First-principles data

Q: What does DFT-PBEsol give for ordered Hf0.75Ti0.25N (Pm-3m)?
A: The DOS near E_F (about ±0.4 eV) is 0.357 states/eV per atom.